DFT results

crystal & system & theory & shortest bond length of Ti at its most favourable position at the domain wall [Å] & Ti Bader charge at the energetically favoured wall site [e] & shortest titanium bond in the energetically preferred domain [Å] & Bader charge on Ti in the energetically favoured domain [e] \\
\hline
wurtzite GaN with Ti replacing Ga at the 180° domain wall on (21-30) & IDB* wall with one kink per 2.5 unit cells, moving by kink propagation, q = +1, wall area per defect 87 Å² & r²SCAN+rVV10 & 1.90 & 2.05 & 1.92 & 2.05 \\